vapor-phase ligand metathesis of MoOF4 with Si2H6 giving MoH(O)F3 and SiH3SiH2F by PW6B95-D3(BJ)//ωB97X-D3(BJ) (remark: not checked against measurements) => ΔH of reaction at 298 K -5.1 kJ/mol
clean Cu(111), one impact of a neutral 15 eV Ar atom, incident perpendicular to a 0 K slab, targeted 0.1 Å from the uppermost Cu atom, undeflected path passing 0.10 Å from a top Cu atom and 1.36 Å from one 2.1 Å below the top by r2SCAN molecular dynamics (remark: not checked against measurements; one trajectory, not a mean) => kinetic energy of the scattered Ar 2.47 eV, scattered Ar energy normalized to its incident energy 16.5 %, θf (scattered Ar, from normal) 11 deg, scattering angle of reflected Ar relative to the incident direction 169 deg
Nb-substituted 2H-MoTe2 (P63/mmc, 12.5% of the Mo sublattice, 1.6×10²¹ dopants/cm³), bulk layered structure, periodically repeated neutral impurities, r2SCAN+rVV10 lattice of the pure host, spin-orbit coupling not included by HSE06 on r2SCAN+rVV10 geometries (remark: not checked against measurements; the band is ill-defined at some k-points) => fraction of spectral weight remaining in the unfolded band at the Fermi surface (FS) 73 %, Nb-projected weight of the band at EF 10 %, band weight on replaced host atom (undoped, at FS) 9.9 %
surface-bound AlH(CH3)I on aluminum-terminated Al3Ti(110) by detailed balance with unit sticking on r2SCAN+rVV10//rev-vdW-DF2 (remark: the same calculation in rev-vdW-DF2 missed its lab check on binding energies) => log10(kd/s⁻¹) for desorption at 200 °C -4.2, log10(kd/s⁻¹) for desorption at 300 °C -0.5, log10(kd/s⁻¹) for desorption at 400 °C 2.1
Σ3 [1-10] (55-7)/(-1-13) asymmetric tilt boundary in fcc aluminum by r2SCAN + Landauer transport (remark: this method missed its lab check; a lower structure may exist) => AR 0.267 fΩ m², ⟨R⟩ for electrons impinging from the (55-7) grain 26.5 %, ⟨R⟩ for electrons impinging from the (-1-13) grain 28.5 %, Landauer conductance divided by cross-sectional area 1.031 ×10¹⁵ S/m²
HCOOH adsorbed on bare Ta(110), coverage 0.81 per nm², intact by r2SCAN+rVV10 => E_def(surface) 0.22 eV, adsorbate deformation energy 3.61 eV, adsorbate-surface interaction energy E_int at the adsorbed geometry -6.54 eV, nonlocal dispersion contribution to the adsorption energy -0.34 eV, ΔE_ZPE on adsorption -0.02 eV, maximum harmonic frequency of the adsorbate 3674 1/cm
surface-bound CH3F on silicon-terminated TaSi2(10-12) by rev-vdW-DF2 => intramolecular C–H bond length of the adsorbed species 1.10 Å, intramolecular C–F bond length of the adsorbed species 1.41 Å
O-terminated TiN(111) with 1 ML O on the sites of the next N layer and H on 1/3 of the O atoms, reaction OH* + Hacac → acac* + H2O (Hacac = acetylacetone (enol)), 0.93 nm² periodic slab model by RPBE//r2SCAN+rVV10 (remark: r2SCAN+rVV10 missed its lab check on barriers; a higher saddle may lie on the way) => barrier height measured from the adsorbed state 3.14 eV, transition-state energy relative to the separated reactants 3.18 eV
SiH3Cl on freestanding 1L-MoS2, adsorbed as the whole molecule, 0.72 per square nanometre by r2SCAN+rVV10 => nearest nonbonded approach of adsorbate Si to surface S 3.52 Å, largest change in Si-Cl bond length on adsorption 0.004 Å, largest change in Si-H bond length on adsorption 0.002 Å
N-adsorbed IrSi(011) (Si termination, axis order b < a < c), periodic surface cell of 1.57 square nanometres by RPBE//rev-vdW-DF2 (remark: not checked against measurements) => E_form per adsorbate (mean, 0.6 nm⁻², N2(g) reference) 1.12 eV
clean Ru(0001), surface Ru atom (bonded to 9 Ru, and to Ru of the adsorbate; level with the adsorbate-free surface's top heavy atom) beside intact adsorbed RuCp2, coverage 0.99 × 10¹⁴ cm⁻² by r2SCAN ΔSCF on r2SCAN+rVV10 geometries (remark: its lab check passed, but had no case like this; partly dissociated, with a bond stretched by over 18%; at best metastable, as a reacted form is lower) => Ru 3d5/2 core-electron binding energy (CEBE) from EF on a scale anchored to one measured line 279.62 eV, EB(Ru 3d5/2) − EB(substrate Ru 3d5/2) -0.37 eV, Ru 3d5/2 core-level shift excluding final-state screening, relative to the same line of the substrate -0.29 eV, Ru 3d5/2 final-state shift vs. the substrate line -0.08 eV
gaseous LuI, name: lutetium monoiodide by CCSD(T)//ωB97X-D3(BJ) (remark: not checked against measurements; includes a large, rough spin-orbit shift; probably a little low, as the bonds to iodine come out too short) => vertical electron affinity 0.40 eV
(0001) LaF3 surface, reaction La(CH3COO)2* + F* → La vacancy + LaF(CH3COO)2(g) at a top La atom (originally bonded to 9 F), in-plane supercell area: 1.33 nm2 by rev-vdW-DF2//r2SCAN+rVV10 (remark: not checked against measurements) => E_des of the etch product 5.24 eV
gas-phase reaction Ir(allyl)(cod) → Ir(cod) + allyl, cod: 1,5-cyclooctadiene by a collision-limit estimate on ωB97M-V//PBE0-D3(BJ) (remark: not checked against measurements) => common logarithm of an upper bound on the high-pressure-limit rate constant in s⁻¹ at 200 °C -21.9, common logarithm of an upper bound on the high-pressure-limit rate constant in s⁻¹ at 300 °C -14.6, common logarithm of an upper bound on the high-pressure-limit rate constant in s⁻¹ at 400 °C -9.4
amorphous TiO2 with 4.1 OH per nm², reaction Hf(NO3)4 → Hf(NO3)3* + NO3*, 1.46 nm² cell, gas at 10 Pa by transition-state theory on r2SCAN+rVV10 (remark: this method missed its lab check on sticking probabilities; a lower path may exist; one patch of a glass that a learned potential made; the product can fall back, so it assumes a further step that takes 1 s) => log10 of the site-normalised net rate (s⁻¹) at 150 °C, parallel reactions not considered -1.0, log10 of the site-normalised net rate (s⁻¹) at 250 °C, parallel reactions not considered -1.0, log10 of the site-normalised net rate (s⁻¹) at 350 °C, parallel reactions not considered -3.0, log10 of the site-normalised net rate (s⁻¹) at 450 °C, parallel reactions not considered -4.8
CuAu-ordered GaAlAs2, zinc-for-aluminum substitution, atomically ordered alloy by DD-RSH-CAM (remark: this method missed its lab check) => maximum stable charge state 0.00 e, lower limit of the stable charge states -1 e